NaAuC₂(110) slab (space group P4/mmm, tetragonal), 10.5 Å film by r2SCAN+D3(BJ) → surface formation energy 0.33 J/m2
Ba₂LaFeO₆ (space group Fm3̄m, cubic), scandium at the lanthanum position, 1 in 4 by GW (G0W0@r2SCAN) → calculated widest band gap in the vicinity of the Fermi level 1.371 eV, calculated gap between the highest occupied and lowest unoccupied levels 1.371 eV
hexagonal Laves phase HfFe₂(101̄0) slab, 8.4 Å film by DFT (PBEsol) → DOS within ~0.2 eV of EF 1.044 states/eV per atom, spin polarisation near the Fermi level -9.32 %, maximum local spin moment 2.106 μB
ZrBrCl (space group R3m, rhombohedral), two-dimensional structure, 1 layer by N12-SX → calculated direct gap Eg,dir 2.146 eV
TiNiSi(101̄0) slab (space group P6̄2m, hexagonal), 20.9 Å film by DFT (r2SCAN) → electron work function 3.57 eV
Ta6Nb5 (space group C2/m), (001) surface, 18.5 Å film by DFT (PBEsol) → surface formation energy 2.88 J/m2
Pd3Ni (space group I4/mmm), (100) surface, 7.6 Å film by DFT (r2SCAN) → electron work function 4.94 eV
YScIr (space group Pnma), (001) surface, 12.8 Å film by DFT (r2SCAN) → DOS within ~0.2 eV of EF 0.884 states/eV per atom
Fe₃Co₂Pt₄(001) slab (space group C2/m, monoclinic), 15.0 Å film by BLYP → net magnetization 1.54 μB per atom
VIr2Al8 (space group Immm), (001) surface, 5.5 Å film by TM → DOS within ~0.2 eV of EF 0.644 states/eV per atom
InSb₂Se₃ (space group P3̄m1, trigonal), lead at the antimony position (3-fold site), 1 in 12 by HSE06+D3(BJ) → energy of substitution 0.53 eV
Fr₂Na₃I₅(010) slab (space group C2/m, monoclinic), 7.4 Å film by DFT (r2SCAN) → VBM depth below vacuum 5.43 eV